[phonons alone in r2SCAN, at 300 K] Cu₂PdLi in P4/mmm: electron mean free path λ at 300 K (r2SCAN) = 28.3 nm